Task: estimate the DFT-PBEsol result for a tetragonal La$_{3}$Ge(110) slab (P4$_{2}$/n, tetragonal).
Answer: work function Φ 2.8 eV

Task: estimate the DFT-r2SCAN result for a tetragonal Hf$_{2}$Co(211) slab (I4/mcm, tetragonal).
Answer: work function Φ 4.0 eV

Q: What does DFT-r2SCAN give for the (110) surface of CaIn (Pm-3m)?
A: The work function Φ is 3.2 eV.

Q: What does DFT-r2SCAN give for a tetragonal HfNi$_{4}$As$_{2}$(201) slab (P4$_{2}$/mnm, tetragonal) (no spin)?
A: The work function Φ is 4.5 eV.

Task: estimate the DFT-r2SCAN result for a tetragonal TcCuAl$_{2}$(111) slab (P4/mmm, tetragonal).
Answer: work function Φ 4.8 eV

Task: estimate the DFT-r2SCAN result for the (221) surface of L12 Pt3In (Pm-3m).
Answer: work function Φ 4.8 eV

Q: What does DFT-r2SCAN give for the (301) surface of Ti4Ni4Ge7 (I4/mmm) (no spin)?
A: The work function Φ is 4.7 eV.

Task: estimate the DFT-r2SCAN result for the (101) surface of CaGaAs (Pnma).
Answer: work function Φ 3.2 eV

Q: What does DFT-r2SCAN give for the (001) surface of Ta4N5 (I4/m)?
A: The work function Φ is 2.9 eV.

Q: What does DFT-r2SCAN give for a bcc Fe(310) slab?
A: The work function Φ is 4.0 eV.
Experimentally, Fe (Im-3m) has a work function of 4.7 eV (approximate value, photoelectric).

Task: estimate the DFT-r2SCAN result for the (11-20) surface of Zr2IrAl3 (R-3m).
Answer: work function Φ 4.2 eV

Q: What does DFT-r2SCAN give for the (101) surface of WSi (P4/nmm)?
A: The work function Φ is 4.8 eV.

Q: What does DFT-PBEsol give for a tetragonal NdTiGe(001) slab (P4/nmm, tetragonal)?
A: The work function Φ is 2.7 eV.

Q: What does r2SCAN+rVV10 give for a rhombohedral Bi$_{10}$Se$_{3}$(0001) slab (R-3m, rhombohedral)?
A: The work function Φ is 4.2 eV.

Q: What does DFT-r2SCAN give for a hexagonal Mg$_{3}$Al(20-21) slab (P6$_{3}$/mmc, hexagonal)?
A: The work function Φ is 3.8 eV.

Q: What does DFT-r2SCAN give for the (210) surface of Li2PtGa (F-43m)?
A: The work function Φ is 3.5 eV.